We ran HSE06 on pašavaite (Pd$_{3}$Pb$_{2}$Te$_{2}$) and found that its calculated band gap is 0.00 eV.
We ran r²SCAN+rVV10 on Cs$_{3}$Pr$_{2}$TmS$_{6}$ (C2/m, monoclinic) and found that its enthalpy of formation is -2.13 eV atom⁻¹.
When AgN₃O₄ (Pbca, orthorhombic) is calculated with r²SCAN, the n-type DOS effective mass is 5.7 m₀, the effective density of states in the conduction band at room temperature is 3.4e+20 cm^-3, the energy separation to the next conduction band is 0.00 eV, the effective mass (holes) is 6.2 m₀, the density of states effective mass of holes is 9.9 m₀ and the N$_{V}$ (300 K) is 7.8e+20 cm^-3.
We ran r²SCAN on LaMgIn$_{2}$ (P4/mmm, tetragonal) and found that its Drude plasma energy ħΩ_p is 4.54 eV, its root mean square (RMS) electron velocity on the Fermi surface is 7.73 ×10⁵ m/s, its ρ$_{0}$ × λ is 19.1 ×10⁻¹⁶ Ω m², its lowest free-carrier plasma energy is 4.42 eV, its ω$_{p}$,max is 4.60 eV and its resistivity–mean free path product along the best axis is 18.8 ×10⁻¹⁶ Ω m².